DFT results

At the DFT (r2SCAN) level, tetragonal VRh3Ga2 (P4/mmm, tetragonal) shows a lowest optical phonon frequency at Γ (imaginary shown as negative) of 94.30 cm^-1.
At the PET-OMat-S (machine-learned potential) level, orthorhombic Ta3Mn (Cmmm, orthorhombic) (with the lattice vectors of W3Mn) shows a lowest optical phonon frequency at Γ (imaginary shown as negative) of 84.97 cm^-1.
At the PET-OMAD-S (machine-learned potential) level, trigonal RbMgInBr6 (P312, trigonal) shows a lowest optical phonon frequency at Γ (imaginary shown as negative) of 37.87 cm^-1.
At the hybrid DFT (HSE06) level, BaCaOSe (P63mc) (on the lattice of BaCaOS) shows a lowest optical phonon frequency at Γ (imaginary shown as negative) of 50.69 cm^-1.